DFT results

Q: What does r2SCAN+rVV10 give for the etch step *NH + HBr(g) → Br (on 1 Si) + *NH-H (HBr splitting its H-Br bond; once the site has reacted with 1 HBr) on bare β-Si3N4(10-10) (1.32 nm² cell) (remark: not checked against measurements; a barrierless path may exist; other bonds change too)?
A: The reverse barrier height is 3.69 eV.

Task: estimate the r2SCAN ΔSCF result for the Al$_\text{Zr}$–v$_\text{O}$ center in monoclinic ZrO$_{2}$ [P2$_{1}$/c, #14] (charge -1, on the O site with 4 Zr at 2.15 to 2.27 Å, atom: Al with 5 O at 1.85 to 2.01 Å, part of the defect) (remark: such values missed their lab check, which had only other elements).
Answer: Al 2p binding energy minus that of aluminum substituting for zirconium in charge state -1 -0.27 eV, initial-state contribution to the Al 2p core-level shift relative to substitutional Al on the Zr site in charge state -1 -0.15 eV and Al 2p XPS shift due to final-state effects (referenced to aluminum substituting for zirconium in the -1 charge state) -0.12 eV

Q: What does a collision-limit estimate on CCSD(T)//PBE0-D3(BJ) give for the gas-phase reaction Si(NH2)(OMe)3 → Si(NH2)(OMe)2 + OMe (remark: not checked against measurements)?
A: The log10 of an upper bound on the high-pressure rate constant in s⁻¹ at 200 °C is -38.1, the log10 of an upper bound on the high-pressure rate constant in s⁻¹ at 300 °C is -28.1 and the log10 of an upper bound on the high-pressure rate constant in s⁻¹ at 400 °C is -21.1.

Task: estimate the HISS result for the chlorine-on-oxygen substitutional defect in InGaZnO$_{4}$ (amorphous, 3 K/ps cooling) (on O site, pre-defect bond distances to Ga/Zn/In = 1.87/2.06/2.12 Å) (remark: a learned potential made the glass; not checked against measurements; one site in one model).
Answer: (+1/-1) level's depth below the conduction band minimum -0.41 eV

Q: What does B2GP-PLYP-D3(BJ)//ωB97X-D3(BJ) give for the gas-phase dissociation RuCp(SiH3)(CO) → Ru(SiH3)(CO) + Cp (remark: not checked against measurements)?
A: The bond dissociation energy at 0 K is 4.68 eV.

Q: What does PBEsol on rescaled r2SCAN geometries give for the C-O pair (interstitial C and interstitial O) in CuAl$_{2}$ [I4/mcm, #140] (structure: θ phase, supercell: 96 sites, pair distance: 4.82 Å, shared host neighbours: none, C coordination: 4 Al, O coordination: 4 Al) (remark: not checked against measurements; may not be converged with the k-mesh)?
A: The binding energy (positive for attraction) is 0.013 eV.

Task: estimate the PBE0-D3(BJ)//ωB97X-D3(BJ) result for gaseous Cu(N2) (name: (dinitrogen)copper) (remark: not checked against measurements).
Answer: IP_vert 7.86 eV, adiabatic IP 6.89 eV, vertical electron affinity (VEA) 1.07 eV, electron affinity E(optimized neutral) − E(optimized anion) 1.10 eV and negative-ion vertical detachment energy 1.11 eV

Task: estimate the r2SCAN meta-GGA result for a Ge$_\text{Ga}$ center in beta-Ga$_{2}$O$_{3}$ (Ga_tet site, +1 charge state).
Answer: shortest Ge–O distance around Ge (×3) 1.78 Å, force constant k of the Ge–O stretch (3 nearest O atoms) 20.1 eV/Å², distance between Ge and its 4th closest O neighbour 1.79 Å and bond-stretching force constant k between Ge and its 4th closest O atom 17.8 eV/Å²

Task: estimate the rev-vdW-DF2 result for the reaction Ru(hfac)2(CO)2* + H* → Ru(hfac)(CO)2* + Hhfac* on Ru(0001) (Hhfac: hexafluoroacetylacetone (enol), hfac: hexafluoroacetylacetonate) (remark: this method missed its lab check; only an estimate, as no saddle converged).
Answer: E$_{a}$ relative to separately adsorbed reactants 1.81 eV

Task: estimate the RPBE//r2SCAN+rVV10 result for the reaction O-WF5* + NH3 → O-WF4(NH2)* + HF (co-reactant's ligand exchange; following O-H* + WF6 → O-WF5* + HF; the grafted W is bonded to one O of the surface) on hydroxylated α-cristobalite SiO$_{2}$(101) with 4.9 single silanols per nm² (surface cell area 1.63 nm²) (remark: r2SCAN+rVV10 missed its lab check on barriers; a higher saddle may lie on the way; a lower path may exist; other bonds change too).
Answer: overall barrier height, largest energy difference between any state and a later, higher one, counting desorption 0.89 eV

Q: What does r2SCAN+rVV10 give for a freestanding HfO$_{2}$ membrane with (101) faces and 8 cation layers, derived from the polar oIII polymorph (Pca2_1) (polar axis along c, under +1.5% biaxial strain, clean surfaces) (remark: not checked against measurements; it may have no barrier to the lower form; only metastable)?
A: The effective coordination number (ECoN) of cation layer 1 from the positive polar face is 5.1, the effective coordination number (ECoN) of cation layer 2 from the positive polar face is 6.6, the effective coordination number (ECoN) of cation layer 3 from the positive polar face is 6.7, the effective coordination number (ECoN) of cation layer 4 from the positive polar face is 6.6, the effective coordination number (ECoN) of cation layer 5 from the positive polar face is 6.4 and the effective coordination number (ECoN) of cation layer 6 from the positive polar face is 6.4.

Task: estimate the RPBE on rescaled r2SCAN geometries result for cleavage through a sheet of Nb on Cu sites in the (111) plane of Cu [Fm$\bar{3}$m, #225] (1 Nb per 4 primitive in-plane unit cells (planar density 4.52 × 10¹⁴ cm⁻²), electrically neutral cell, fracture plane between layers initially 2.06 Å apart) (remark: not checked against measurements).
Answer: change in unrelaxed cleavage energy per Nb atom with respect to the pristine crystal 0.20 eV, peak cohesive stress in unrelaxed cleavage, approximated by the stress at r2SCAN's peak-stress opening 18.1 GPa and relative shift of the maximum traction from the pure-crystal value, estimated at the opening of maximum traction in r2SCAN 4.5 %

Task: estimate the RPBE//rev-vdW-DF2 result for an overlayer of CH$_{3}$C on Al-terminated Al$_{3}$Ta(110) (1.4 nm² surface supercell) (remark: not checked against measurements; lies above a mixture of thinner and denser layers in rev-vdW-DF2).
Answer: integral formation energy per adsorbate at 5.0 nm⁻², CH$_{4}$(g)/H$_{2}$(g) references 2.95 eV

Task: estimate the optB88-vdW//rev-vdW-DF2 result for the decomposition of surface-bound CHCHCHCHC(C)O to surface-bound CCHCHCHC(C)O and hydrogen adatom on Ir(211) (remark: not checked against measurements).
Answer: reaction energy for separately adsorbed reactants and products -0.11 eV

Task: estimate the scalar-relativistic PBE0 result for a pair of neutral W and Pb atoms in vacuum (lowest state found, E(AB) − E(A) − E(B)) (remark: not checked against measurements).
Answer: interaction potential at an internuclear distance of 1 Å 348.9 eV and interaction potential at an internuclear distance of 1.1 Å 223.9 eV

Task: estimate the PBE0-D3(BJ)//ωB97X-D3(BJ) result for the gas-phase ion-pair formation e⁻ + AlCl2(AsH3) → AlCl2⁻ + AsH3⁺ + e⁻ (remark: not checked against measurements).
Answer: reaction threshold energy from thermochemistry at 0 K 7.96 eV